First-principles data

(001)-oriented GeSiO4 surface (P21, monoclinic), t_film = 21.4 Å
functional: GGA-PBE
EA: 5.50 eV

(11-20)-oriented HgZnTe2 surface (R3m, rhombohedral), t_film = 4.4 Å
functional: GGA-PBE
EA: 3.22 eV

(010)-oriented B4N3P surface (Cm, monoclinic), t_film = 6.8 Å
functional: LDA
EA: 3.87 eV

rhombohedral molybdenum disulfide, 2D sheet, number of layers: 1
functional: optB88-vdW
EA: 4.42 eV
measured: MoS2 (P63/mmc): electron affinity 4 eV